Within mBJ, monoclinic RbSbF<sub>4</sub> (C2) is found to have a conduction-band effective mass of 1.68 m0.

rocksalt aluminum nitride (uniaxial [001] strain of -0.75%) was studied in HSE06, where its conduction-band effective mass equals 0.38 m0.

monoclinic SrGe<sub>3</sub>Te<sub>4</sub> (Pm) was studied in PBEsol, where its conduction-band effective mass equals 0.24 m0.

Sr4AsBr5 (C2/m) was studied in PBEsol, where its conduction-band effective mass equals 0.48 m0.

Within rVV10, trigonal SnHfS<sub>4</sub> (P-3m1) (using the HfTiS<sub>4</sub> cell parameters) is found to have a conduction-band effective mass of 0.49 m0.

Within HSE06+D3, trigonal TiSn<sub>4</sub>S<sub>4</sub>Se<sub>6</sub> (P3m1) (remark: doubtful) is found to have a conduction-band effective mass of 0.82 m0.

Within rVV10, C4Cl4S3 (P-1) is found to have a conduction-band effective mass of 1.84 m0.

tetragonal ordered Mg<sub>0.2</sub>Zn<sub>0.8</sub>S<sub>0.2</sub>Te<sub>0.8</sub> (I-4m2) was studied in r²SCAN, where its conduction-band effective mass equals 0.15 m0.